First-principles data

LiNbO2 (#194), Mn(Li) defect, Mn doping level: 25%
functional: AM05
net spin moment of the cell: 4 μB
largest spin moment on one atom: 3.796 μB

(010) PbCd2Se3 surface (#15), d_slab = 6.2 Å
functional: GGA-PBEsol
calculated band gap: 0.37 eV

Cu4Ge (#125)
functional: PET-OMAD-S (machine-learned potential)
remark: doubtful: it relaxed to a cell whose proportions differ from the given one's by over 8%
shear modulus (Hill average): 14.22 GPa
Young's modulus (Hill average): 41.12 GPa
elastic constant C11: 168.6 GPa
elastic constant C12: 123.5 GPa
elastic constant C13: 90.12 GPa
elastic constant C33: 200.5 GPa

(11-20) Sr2CuGa surface (#160), d_slab = 6.5 Å
functional: HISS
work function: 2.77 eV